Simulation summary

* Al3CaK3Mg5P8 (P1, #1): r²SCAN net magnetization 0.00 μB/atom
* AgF6V (C2/m, #12): r2SCANh net magnetization 0.00 μB/atom